pristine p(2×2) Ge(100) with tilted dimers versus an amorphous SiO₂ surface with a coverage of 4.1 OH per nm², initial uptake of BCl3 with no inhibitor, 10 Pa precursor partial pressure | transition-state theory on rev-vdW-DF2//r²SCAN+rVV10 (no better than guessing on published processes) (remark: this method missed its lab check on sticking probabilities; first steps on ideal surfaces, not a film's selectivity; one patch of a glass that a learned potential made; the limits are for a further step that takes 1 s or no time; the slab has a lower form; this approach missed its lab check on selectivity; uptake on bare Ge may be too low) | lower-bound log10 uptake selectivity (rate on bare Ge over rate on SiO₂) at 400 °C -6.4 | lower-bound log10 uptake selectivity (rate on bare Ge over rate on SiO₂) at 500 °C -7.1 | lower-bound log10 uptake selectivity (rate on bare Ge over rate on SiO₂) at 600 °C -7.6 | upper limit at 400 °C of log10(uptake rate on bare Ge / uptake rate on SiO₂) 1.3 | upper limit at 500 °C of log10(uptake rate on bare Ge / uptake rate on SiO₂) 1.7 | upper limit at 600 °C of log10(uptake rate on bare Ge / uptake rate on SiO₂) 1.9